DFT results

Ti₂WTa₃C₆ in P-3m1, No. 164, uniaxially strained by -1% along [11-20]
functional: r²SCAN
cell volume per atom: 11 Å^3/atom

RuSc₂Mg in P4/mmm, No. 123
functional: SCAN
E_f: -0.5 eV/atom

Mo₃TiS₂Te₆ in P3m1, No. 156, pressurized to 1.5 GPa
functional: M06-SX
mean density of states in a window of roughly ±0.4 eV centred on E_F: 0.135 states/eV per atom

Pd5SnAs2 in Immm
functional: r²SCAN+rVV10
E_f: -0.4 eV/atom

Cu2Ge2SSe3 in I4/mmm, at 4 GPa
functional: r²SCAN
mean density of states in a window of roughly ±0.2 eV centred on E_F: 0.460 states/eV per atom

Ga₂ZnNa in Cmcm, No. 63
functional: MACE-MPA-0 (machine-learned potential)
remark: without LO-TO splitting
highest phonon wavenumber at q = 0 (without LO–TO splitting): 181 cm^-1

CuGaF4 in P-43m, at 4 GPa
functional: GGA-PBEsol
mean density of states in a window of roughly ±0.2 eV centred on E_F: 1.295 states/eV per atom

Mg2GeO4 in C2/m
functional: rigid-ion Morse (force field)
lowest zone-center optical phonon frequency (negative if imaginary): 145.9 cm^-1

RbCuAlF6 in P312
functional: r²SCAN
a: 5.152 angstrom
unit-cell edge length c: 6.046 angstrom
density: 3.466 g cm⁻³
average nearest-neighbor distance: 1.947 angstrom

Pb5ZnS3Te3 in P3m1, on the lattice of Pb5CdS3Te3
functional: r²SCAN
average nearest-neighbor distance: 2.933 angstrom
average nearest-neighbor distance at the 6-coordinate Zn site: 2.905 angstrom

In₂NiAg in P3m1, No. 156, pressurized to 4 GPa
functional: r²SCAN
cell volume per atom: 18 Å^3/atom

Co₈InSiAl₆ in Fmmm, No. 69, AFM, alternating (010) planes
functional: GGA-PBEsol
density: 6.956 g cm⁻³
average nearest-neighbor distance: 2.436 angstrom

Ti₂Ca₂As₂OCl₂ in I4/mmm, No. 139
functional: r²SCAN
mean density of states in a window of roughly ±0.2 eV centred on E_F: 0.247 states/eV per atom
spin polarization near E_F: 50.85 %
largest on-site spin moment: 0.588 Bohr magnetons

C₄Si in R3m, No. 160
functional: GFN1-xTB (tight binding)
electron effective mass m*: 0.77 m_e

Ba2CaAu in Pmmn, -2.4% biaxial strain in the (100) plane
functional: OFR2
mean density of states in a window of roughly ±0.2 eV centred on E_F: 1.165 states/eV per atom

Sn₂Cu₄La in I4/mcm, No. 140
functional: PET-OMat-S (machine-learned potential)
lowest zone-center optical phonon frequency (negative if imaginary): 62.47 cm^-1

La2CdSi2 in C2/m
functional: PET-OMAD-S (machine-learned potential)
cell volume per atom: 24 Å^3/atom

Pd₂PtCo in I-4m2, No. 119
functional: GGA-PBEsol
mean density of states in a window of roughly ±0.2 eV centred on E_F: 1.159 states/eV per atom
Fermi velocity averaged over the Fermi surface: 3.040 10⁵ m/s
spin polarization near E_F: -43.29 %
Voigt–Reuss–Hill shear modulus: 91.44 GPa
E_Hill: 241.8 GPa
second-order elastic constant C11: 299.9 GPa

CeCo2Ga2 in I4/mmm
functional: GGA-PBEsol
largest on-site spin moment: 0.000 Bohr magnetons
spin polarization near E_F: 29.15 %

PbMgF4 in Cmcm
functional: MS-B86bl
remark: doubtful: it includes the strain energy of another functional's geometry
E_f: -2.7 eV/atom

Mg₄CsPAs₂ in P4/mmm, No. 123
functional: r²SCAN
bulk modulus K: 31 GPa

InTlF6 in P3
functional: HSE
calculated electronic band gap: 4.4 eV

zinc telluride in P6₄22, No. 181, (10-10) biaxial strain, ε_∥ = -3%, ε_⊥ = 0
functional: GGA-PBEsol
calculated smallest direct gap: 0.627 eV
expt.: unstrained ZnTe (cubic, F-43m): band gap = 2.26 eV (300 K)

Y4AgZn in P4/mmm
functional: GGA-PBEsol
E_f: -0.2 eV/atom